Calculated properties

CaPd7 [Fm-3m] by r2SCAN -> formation energy per atom -0.29 eV per atom